Cmc2_1 HfGeTe4(010) with a F-43m BeTe(110) overlayer, coincidence cell 2; r²SCAN+rVV10 with HSE06 band edges; valence band lineup (BeTe measured from HfGeTe4) -0.749 eV; conduction band lineup (BeTe measured from HfGeTe4) 0.983 eV
R-3m CuGaO2(11-20) with an Ibam SiS2(110) overlayer; r²SCAN+rVV10 with HSE06 band edges; valence band lineup (SiS2 measured from CuGaO2) -1.99 eV; conduction band lineup (SiS2 measured from CuGaO2) -0.558 eV
P63/mmc WSe2(0001) on P4/nmm ThOTe(001); r²SCAN+rVV10 with HSE06 band edges; valence band lineup (WSe2 measured from ThOTe) 0.365 eV; conduction band lineup (WSe2 measured from ThOTe) 1.24 eV
P-3m1 La2O3(0001) with an I4/mmm Ca4Bi2O(001) overlayer; r²SCAN+rVV10 with HSE06 band edges; valence band lineup (Ca4Bi2O measured from La2O3) 3.30 eV; conduction band lineup (Ca4Bi2O measured from La2O3) -1.05 eV
R-3m RbDyS2(10-14) with a Fm-3m PbSe(110) overlayer; r²SCAN+rVV10 with HSE06 band edges (remark: 4f levels left out); valence band lineup (PbSe measured from RbDyS2) 1.18 eV; conduction band lineup (PbSe measured from RbDyS2) -1.65 eV
Fm-3m CrN(100) with an I-42m Cu2CdSnTe4(103) overlayer; r²SCAN+rVV10 with HSE06 band edges; valence band lineup (Cu2CdSnTe4 measured from CrN) 0.702 eV; conduction band lineup (Cu2CdSnTe4 measured from CrN) -0.404 eV
F-43m BN(110) with a P4/nmm LaCuOS(101) overlayer; r²SCAN+rVV10 with HSE06 band edges; valence band lineup (LaCuOS measured from BN) 1.06 eV; conduction band lineup (LaCuOS measured from BN) -1.88 eV
F-43m InP(110) with a P-4m2 AlInP2(100) [zincblende (110)] overlayer; r²SCAN+rVV10 with HSE06 band edges; valence band lineup (AlInP2 measured from InP) -0.310 eV; conduction band lineup (AlInP2 measured from InP) 0.495 eV